Crystal & Space group & Functional & γ$_{surf}$ [J/m^2] \\
\hline
Co$_4$FeTh(11-21) slab & P-6m2 & DFT-r2SCAN & 1.93 \\